[CHGNet 0.3.0 (machine-learned potential)] TiNbMo2O6 (R3, #146) (remark: doubtful: it relaxed to a cell whose proportions differ from the given one's by over 8%): GH = 33.03 GPa, Young's modulus (Voigt–Reuss–Hill average) = 92.15 GPa, second-order elastic constant C11 = 179.4 GPa, second-order elastic constant C12 = 127.3 GPa, second-order elastic constant C13 = 128.8 GPa, second-order elastic constant C33 = 185.8 GPa